## cubic diamond (C), Ni_{C}, charge -2, spin 1, about C3v symmetry, nucleus: Ni with 4 C at 1.77 to 1.78 Å, part of the defect and with the most spin
PBEsol on HSE06 geometries results
remark: transition-metal guests' couplings missed their lab check; much of the isotropic part may be the PAW potential's error; the orbital term is left out, and may be large
isotropic component of the nickel-61 hyperfine tensor: 13.3 MHz